{"formula": "PtNi3GeSi3", "sg": "Pm, No. 6", "xc": "DFT (PBEsol)", "shortest center-to-vertex distance in the Pt coordination polyhedron [Å]": 2.364, "maximum first-shell bond length around platinum [Å]": 2.792}
{"formula": "PtPdSi2", "sg": "P2_1/m, No. 11", "xc": "DFT (PBEsol)", "shortest center-to-vertex distance in the Pt coordination polyhedron [Å]": 2.429, "maximum first-shell bond length around platinum [Å]": 2.913}
{"formula": "Pt2PdNiSi4", "sg": "Pm", "xc": "DFT (PBE)", "shortest center-to-vertex distance in the Pt coordination polyhedron [Å]": 2.377, "maximum first-shell bond length around platinum [Å]": 2.912}
{"formula": "IrPt7Si8", "sg": "Pm, No. 6", "xc": "DFT (r2SCAN)", "shortest center-to-vertex distance in the Pt coordination polyhedron [Å]": 2.409, "maximum first-shell bond length around platinum [Å]": 2.946}
{"formula": "CoPt3Ni4Si8", "sg": "Cm, No. 8", "xc": "DFT (PBEsol)", "shortest center-to-vertex distance in the Pt coordination polyhedron [Å]": 2.404, "maximum first-shell bond length around platinum [Å]": 2.874}
{"formula": "PtNiGeSi", "sg": "Pm, No. 6", "xc": "DFT (PBEsol)", "shortest center-to-vertex distance in the Pt coordination polyhedron [Å]": 2.371, "maximum first-shell bond length around platinum [Å]": 2.915}
{"formula": "NiPtAg6Cu8", "sg": "Pm", "xc": "DFT (PBEsol)", "shortest center-to-vertex distance in the Pt coordination polyhedron [Å]": 2.558, "maximum first-shell bond length around platinum [Å]": 2.804}
{"formula": "Nb2Mo4IrPt", "sg": "Pm, No. 6", "xc": "DFT (LDA)", "shortest center-to-vertex distance in the Pt coordination polyhedron [Å]": 2.762, "maximum first-shell bond length around platinum [Å]": 2.809}
{"formula": "PtPd2NiGe4", "sg": "Pm, No. 6", "xc": "DFT (PBE)", "shortest center-to-vertex distance in the Pt coordination polyhedron [Å]": 2.489, "maximum first-shell bond length around platinum [Å]": 3.002}
{"formula": "Pt4SiGe3", "sg": "Pm", "xc": "DFT (r2SCAN)", "shortest center-to-vertex distance in the Pt coordination polyhedron [Å]": 2.395, "maximum first-shell bond length around platinum [Å]": 3.064}
{"formula": "Ti2PtNiSi2", "sg": "P21/m", "xc": "DFT (PBEsol)", "shortest center-to-vertex distance in the Pt coordination polyhedron [Å]": 2.421, "maximum first-shell bond length around platinum [Å]": 2.943}
{"formula": "Fe4PtNi3", "sg": "C2/m", "xc": "DFT (PBEsol)", "shortest center-to-vertex distance in the Pt coordination polyhedron [Å]": 2.526, "maximum first-shell bond length around platinum [Å]": 2.556}
{"formula": "PtNi3Ge2Si2", "sg": "Pm, No. 6", "xc": "DFT (PBE)", "shortest center-to-vertex distance in the Pt coordination polyhedron [Å]": 2.373, "maximum first-shell bond length around platinum [Å]": 2.898}
{"formula": "Pt2Ni2GeSi3", "sg": "Pm, No. 6", "xc": "DFT (PBEsol)", "shortest center-to-vertex distance in the Pt coordination polyhedron [Å]": 2.410, "maximum first-shell bond length around platinum [Å]": 2.929}
{"formula": "Pt4GeSi3", "sg": "Pm", "xc": "DFT (PBE)", "shortest center-to-vertex distance in the Pt coordination polyhedron [Å]": 2.419, "maximum first-shell bond length around platinum [Å]": 3.036}
{"formula": "Ir2PtNiSi4", "sg": "Pm, No. 6", "xc": "DFT (PBE)", "shortest center-to-vertex distance in the Pt coordination polyhedron [Å]": 2.420, "maximum first-shell bond length around platinum [Å]": 2.968}
{"formula": "CoPtSi2", "sg": "P21", "xc": "DFT (PBE)", "shortest center-to-vertex distance in the Pt coordination polyhedron [Å]": 2.437, "maximum first-shell bond length around platinum [Å]": 2.961}
{"formula": "Pt2NiCd", "sg": "C2/m, No. 12", "xc": "DFT (LDA)", "shortest center-to-vertex distance in the Pt coordination polyhedron [Å]": 2.630, "maximum first-shell bond length around platinum [Å]": 2.812}
{"formula": "HfPtSe2Te2", "sg": "P2/m", "xc": "DFT (r2SCAN)", "shortest center-to-vertex distance in the Pt coordination polyhedron [Å]": 2.557, "maximum first-shell bond length around platinum [Å]": 2.759}
{"formula": "PtCo3Ge2Si2", "sg": "Pm, No. 6", "xc": "DFT (r2SCAN)", "shortest center-to-vertex distance in the Pt coordination polyhedron [Å]": 2.430, "maximum first-shell bond length around platinum [Å]": 2.922}
{"formula": "MnPt3O8", "sg": "C2/m, No. 12", "xc": "DFT (PBE)", "shortest center-to-vertex distance in the Pt coordination polyhedron [Å]": 2.007, "maximum first-shell bond length around platinum [Å]": 2.038}
{"formula": "Pt5Pd3Si8", "sg": "Pm, No. 6", "xc": "DFT (PBEsol)", "shortest center-to-vertex distance in the Pt coordination polyhedron [Å]": 2.417, "maximum first-shell bond length around platinum [Å]": 2.912}
{"formula": "PtPdNi2Ge4", "sg": "Pm, No. 6", "xc": "DFT (r2SCAN)", "shortest center-to-vertex distance in the Pt coordination polyhedron [Å]": 2.410, "maximum first-shell bond length around platinum [Å]": 2.927}
{"formula": "Ti4PtSi3", "sg": "Pm, No. 6", "xc": "DFT (PBE)", "shortest center-to-vertex distance in the Pt coordination polyhedron [Å]": 2.436, "maximum first-shell bond length around platinum [Å]": 2.816}